Computed values

- UO2Br (Cmcm, No. 63), sheet, 1-layer slab: HSE06+D3(BJ) magnetic moment 0.25 Bohr magnetons per atom
- CrMn2Ni (P4/mmm, No. 123), (110)-oriented surface, 6.1 Å thick film: optB88-vdW (remark: doubtful) magnetic moment 1.04 Bohr magnetons per atom
- CoCu2Al (C2/m, No. 12): r2SCAN meta-GGA magnetic moment 0.25 Bohr magnetons per atom
- SmNi2Ge2 (I4/mmm): HSE06 hybrid DFT (remark: doubtful: the run may have ended in a false, metastable or unconverged electronic or spin state) magnetic moment 1.47 Bohr magnetons per atom